Simulation summary

Formula & Symmetry & Case & Theory & Atomic volume [Å³ per atom] \\
\hline
4H-tin(IV) sulfide & P6$_3$mc, No. 186 & (0001) in-plane biaxial strain of +0.8% & PBE+D3(BJ) & 22.9 \\